## In-Zn-O in the amorphous phase (In:Zn at. ratio 1:2), Zn atom (bonded to 4 O and 1 H; to 5 O without the defect; 1.94 Å from the defect) at an O vacancy holding one H (charge -1; as H on metal; the missing O was bonded to 2 In and 2 Zn; nearest metals In at 1.9 Å, Zn at 2.1 Å, Zn at 2.1 Å, In at 2.2 Å and Zn at 3.5 Å)
r2SCAN meta-GGA results
remark: such values missed their lab check; a learned potential made the glass; it may ionize in a larger cell; metals trap two of the electrons, and in HSE06 such forms are almost never as stable as charge +1
⁶⁷Zn quadrupole coupling C_Q (eQV_zz/h): 21.3 MHz
electric-field-gradient (EFG) asymmetry η: 0.43

## Ga-Zn-O in the amorphous phase (Ga:Zn at. ratio 1:5), Zn atom (bonded to 3 O; to 4 O without the defect; 2.83 Å from the defect) at an O vacancy holding one H (charge +1; as H on metal; the missing O was bonded to 1 Ga and 3 Zn; nearest metals Ga at 1.8 Å, Zn at 2.1 Å, Zn at 2.6 Å, Zn at 2.8 Å and Ga at 3.2 Å)
r2SCAN meta-GGA results
remark: such values missed their lab check; a learned potential made the glass
⁶⁷Zn quadrupole coupling C_Q (eQV_zz/h): 59.1 MHz
electric-field-gradient (EFG) asymmetry η: 0.29

## In-Zn-O in the amorphous phase (In:Zn at. ratio 1:5), Zn atom (bonded to 4 O at 1.94 to 2.03 Å) (the 3rd highest in coupling of 3 such), defect-free, quenched sample 6
r2SCAN with semicore states results
remark: such values missed their lab check; a learned potential made the glass
⁶⁷Zn quadrupole coupling C_Q (eQV_zz/h): 13.1 MHz

## Ga-Zn-O in the amorphous phase (Ga:Zn at. ratio 1:1), Zn atom (bonded to 4 O; 2.37 Å from the defect) at interstitial H (charge +1; as a hydroxyl; nearest metals Zn at 2.3 Å, Ga at 2.3 Å, Zn at 2.4 Å, Ga at 2.6 Å and Ga at 2.6 Å)
HSE06 on r2SCAN geometries results
remark: such values missed their lab check; a learned potential made the glass
⁶⁷Zn quadrupole coupling C_Q (eQV_zz/h): 27.5 MHz